{"formula": "trigonal Mn₂Rh₃P", "sg": "No. 164", "xc": "PBEsol+DMFT", "largest lasting moment of a d shell in the paramagnet [μB]": 3.833, "largest instantaneous moment of a d shell [μB]": 3.946}
{"formula": "tetragonal SmSnO", "sg": "No. 129", "xc": "MACE-MPA-0 (machine-learned potential)", "remark": "without LO-TO splitting", "highest zone-center phonon [cm⁻¹]": 447}